{"formula": "Ni₃MoO₆", "sg": "R3", "case": "transition: Néel", "xc": "r²SCAN+U fit to orders", "mean-field Néel temperature T_N from energy mapping [K]": 59, "Curie-Weiss temperature from energy mapping [K]": -10, "spin-wave bandwidth (total-energy mapping method) [meV]": 26, "magnon speed from a fit to the energies of magnetic configurations [km s⁻¹]": 3.8}
{"formula": "Na2VMoO6", "sg": "P1", "case": "transition: Néel", "xc": "r²SCAN+U fit to orders", "mean-field Néel temperature T_N from energy mapping [K]": 185, "Curie-Weiss temperature from energy mapping [K]": -182, "spin-wave bandwidth (total-energy mapping method) [meV]": 98, "magnon speed from a fit to the energies of magnetic configurations [km s⁻¹]": 57.6}